Calculated properties

We ran MACE-MPA-0 (machine-learned potential) on Fe$_{3}$Sn [Fm$\bar{3}$m] and found that its bulk modulus B is 161 GPa.
We ran BLYP on GeSiO$_{4}$ [Cmmm] (using the SnSiO$_{4}$ cell parameters) and found that its calculated band-gap energy is 0.58 eV.
When Li$_{2}$MnV$_{3}$O$_{8}$ [R3m] (using the Li$_{2}$MnNb$_{3}$O$_{8}$ cell parameters) is calculated with PBE, the net magnetization is 0.57 Bohr magnetons per atom.
When Al$_{2}$GaP$_{3}$ [P3m1] is calculated with PBEsol (remark: doubtful: it includes the strain energy of another functional's geometry), the formation energy is -0.51 eV per atom.
When SnGe3O8 [C2/m] (+0.5% uniaxial strain along [001]) is calculated with rigid-ion Morse (force field), the average volume per atom is 10.0 Å³ per atom.
When ZrCr$_{2}$Nb$_{2}$N$_{5}$ [Imm2] is calculated with PBE (remark: not the ground state), the formation energy is -0.88 eV per atom.
We ran rev-vdW-DF2 on ZrSSe [P3m1] and found that its bulk modulus B is 35 GPa.
We ran r2SCAN on Au2ZnSnTe4 [I-42m] and found that its formation energy is -0.19 eV per atom.